Sc4Ir3Ag (#166), neutral vacant Sc site (Va_Sc) (next to 3 Ag, 5 Ir and 6 Sc), 32-atom supercell
functional: HSE06
DOS within ~0.4 eV of E_F: 0.427 states/eV per atom

Ag2CuPSe4 (#82), Si dopant on a P site (Si_P), on 1 of 5 sublattice sites
functional: PBEsol
substitutional energy: -1.01 eV

TaNb2W2Mo (#38), neutral vacant Mo site (Va_Mo), 24-atom supercell
functional: LDA
DOS within ~0.4 eV of E_F: 0.816 states/eV per atom

Sr2FeO3 (#71), (010) slab, 7.6 Å slab
functional: r2SCAN+rVV10
maximum local spin moment: 3.410 μB

RbSb (#19), (001) slab, 12.7 Å slab
functional: HSE06
surface energy γ: 0.14 J/m2

GaAl2N3 (#12), (100) slab, 12.3 Å slab
functional: r2SCAN
surface energy γ: 1.28 J/m2

Cu4MnTe4 (I-42m)
functional: r2SCAN
mass per unit volume: 6.465 g/cm3
⟨d_NN⟩: 2.573 Å
unit-cell parameter a: 5.923 Å
lattice parameter c: 12.00 Å
average distance from Te to its 5 nearest neighbors: 2.606 Å

KB2TaO6 (Pmn21), neutral O vacancy (site 3 of 4), 40-atom cell, from the pure elements
functional: r2SCAN+D3(BJ)-ATM
formation enthalpy: 6.03 eV

In2AlTe4 (I-42m)
functional: LDA
DOS within ~0.2 eV of E_F: 0.321 states/eV per atom

Pt4NiCuAl9 (#8), neutral vacant Al site (Va_Al) (site 8 of 9), 45-atom cell, chemical potentials of the pure elements
functional: HSE06
remark: doubtful: it includes the strain energy of another functional's geometry
formation enthalpy: 2.05 eV

BaIr4Si4 (#87), (001) slab, 8.2 Å slab
functional: PBEsol
surface energy γ: 1.72 J/m2

CaP2O4H4 (#15)
functional: r2SCAN
calculated largest E_g near the Fermi energy: 6.095 eV
calculated gap between the highest occupied and lowest unoccupied levels: 6.095 eV